Simulation summary

Formula & Symmetry & Case & Theory & Electron work function [eV] \\
\hline
Ru2PSb & Pmn21 & (100) surface, 4.7 Å film & r2SCAN & 4.68 \\
PdAuSn$_{8}$(100) slab & C222 & 9.9 Å thick film & PBE & 4.23 \\
lanthanum diantimonide(110) slab & Cmce & 4.4 Å thick film & PBEsol & 4.22 \\
PdNiSi$_{2}$(110) slab & Pmm2 & 6.8 Å thick film & r2SCAN & 4.82 \\
NbWS$_{4}$ & Cm & nanosheet, 1L & PBE & 5.87 \\
Pb$_{4}$SnS$_{2}$Te$_{3}$(11$\bar{2}$0) slab & R$\bar{3}$m & 6.6 Å thick film & PBEsol & 4.24 \\
TiMoSi2 & Pmn21 & (100) surface, 4.0 Å film & PBEsol & 4.53 \\
HfRu & - & (110)-oriented film, ca. 9 Å thick, outermost hafnium exchanged for zirconium & MS2 & 4.36 \\
TiSnSe4 & P2/m & sheet, 4 layers & r2SCAN & 6.01 \\
SrNi2As2 & - & (101) film, about 8 Å thick (on the ordered crystal's own axes), with Ge for the outermost As & LDA & 4.58 \\
CoNiSi$_{2}$(100) slab & Pmn2$_{1}$ & 7.8 Å thick film & PBEsol & 4.71 \\
AuCuSnBi(11$\bar{2}$0) slab & P3m1 & 8.9 Å thick film & PBE & 4.37 \\